Computed values

With r2SCAN-D4//ωB97X-D3(BJ), we obtain for gaseous WCl2Br2⁻ (quartet, anion of: dibromodichlorotungsten) (remark: the doublet is spin-contaminated, so the true gap may differ much) a ΔE$_{el}$(quartet → doublet) of 0.27 eV.

Calculations on the reaction Si-CH3 + H2O → Si-OH + CH4 of one molecule with one Si-CH3 bond in Si$_{22}$C$_{22}$O$_{33}$H$_{66}$ supercell representing low-k OSG (SiCOH) with one terminal methyl per Si (site selected for a low-lying product state, Si–C distance 1.83 Å, first shell of 3 O and 1 C for the attacked Si, 3 H and 1 Si for the leaving C, Si–C–neighbor angles 108°, 111°, 113°) with r2SCAN on r2SCAN+rVV10 geometries (remark: barely checked against measurements; the glass is a bond-switching model; probably about 0.2 eV too low, to judge by coupled cluster on molecules) yield a transition-state energy relative to the gas-phase molecule and pristine glass of 2.06 eV and an activation energy relative to the molecule's lowest-energy state next to the bond of 2.01 eV.

With RPBE//rev-vdW-DF2, we obtain for bond cleavage in Ta(NH$_2$)F$_4$* yielding Ta(NH$_2$)F$_3$* + F* on ε-TaN(10$\bar{1}$1) terminated by N atoms an activation barrier relative to the adsorbed reactant of 0.20 eV.

With r2SCAN+rVV10, we obtain for a surface Co atom (bonded to 9 Co, and to O of the adsorbate; 0.1 Å above the adsorbate-free surface's top heavy atom; one of 4 alike) beside reacted H2O2 (split into 2 × OH (on Co)) on Co(0001) (clean surface) (1.19 nm⁻² coverage) (remark: other products may be lower) a shortest Co–Co bond length of 2.38 Å, a largest bonded Co–Co distance of 2.63 Å and a Co(surface)-O(adsorbate) bond distance of 1.98 Å.